DFT results

RPBE ΔSCF on r2SCAN+rVV10 geometries gives a surface Ru atom (bonded to 9 Ru, and to F of the adsorbate; 1.2 Å below the adsorbate-free surface's top heavy atom; one of 3 alike) beside reacted ClF3 (split into Cl (on Ru) and 3 × F (on Ru)) on Ru(0001)-p(2×2)-O (θ = 1/4, hcp sites) (at a coverage of 0.99/nm²) (remark: its lab check passed, but had no case like this; other products may be lower) a core-level Ru 3d5/2 binding energy (from the Fermi level, calibrated to one measured line) of 280.05 eV and a core-level Ru 3d5/2 binding-energy shift (relative to the substrate's own line) of 0.05 eV.